{"compound": "Ca2N2S", "space_group": "C2/c", "method": "r²SCAN", "volume [Å³ per atom]": 17.4}
{"compound": "C20H28Br2N8", "space_group": "P-1", "method": "r²SCAN+rVV10", "volume [Å³ per atom]": 9.1}
{"compound": "IrPd2Pt3", "space_group": "C2/m, No. 12", "method": "r²SCAN", "volume [Å³ per atom]": 14.9}
{"compound": "La4NiCu3", "space_group": "Pmm2, No. 25", "method": "r²SCAN", "volume [Å³ per atom]": 24.4}
{"compound": "Cs4NpO5", "space_group": "I4/m, No. 87", "method": "r²SCAN+rVV10", "volume [Å³ per atom]": 24.5}
{"compound": "LiHoPtSn", "space_group": "F-43m, No. 216", "method": "r²SCAN", "volume [Å³ per atom]": 18.5}
{"compound": "Mg4Pt5Sb4", "space_group": "R3m, No. 160", "method": "r²SCAN", "volume [Å³ per atom]": 19.8}
{"compound": "Tl2GaAlS4", "space_group": "I-4, No. 82", "method": "r²SCAN+rVV10", "volume [Å³ per atom]": 24.5}
{"compound": "MgNiCo5O12", "space_group": "P1, No. 1", "method": "r²SCAN+U+rVV10", "volume [Å³ per atom]": 9.8}
{"compound": "Ti6PtBi2", "space_group": "P-62m, No. 189", "method": "r²SCAN", "volume [Å³ per atom]": 19.1}
{"compound": "Hf3Rh2Zn3", "space_group": "P-62m, No. 189", "method": "r²SCAN", "volume [Å³ per atom]": 17.5}
{"compound": "Ca3Mg4Rh4", "space_group": "Immm, No. 71", "method": "r²SCAN", "volume [Å³ per atom]": 20.4}
{"compound": "MgPdPtAl", "space_group": "F-43m, No. 216", "method": "r²SCAN", "volume [Å³ per atom]": 14.8}
{"compound": "Ba2PtAuIn4", "space_group": "Amm2, No. 38", "method": "r²SCAN", "volume [Å³ per atom]": 28.0}
{"compound": "Zr2Ti2GeSi", "space_group": "P4mm, No. 99", "method": "r²SCAN", "volume [Å³ per atom]": 18.0}
{"compound": "AgOsOCl4", "space_group": "P-1, No. 2", "method": "r²SCAN+rVV10", "volume [Å³ per atom]": 21.9}